Calculated properties

rev-vdW-DF2 gives the reaction AlF3* → AlF2* + F* on Al-terminated Al3Ta(110) precovered with 8.6 C per nm² (1.4 nm² cell) (remark: this method missed its lab check on clean surfaces' barriers; the layer has a lower arrangement that the search missed; the surface itself rearranges; counts from the reactant's rearranged layer; the top may be too high, as its layer is in a higher form than the reactant's; may include a further rebuilding of the surface; it binds differently on the clean surface) a transition-state energy relative to that on the clean surface, both referenced to the gas phase of -0.77 eV.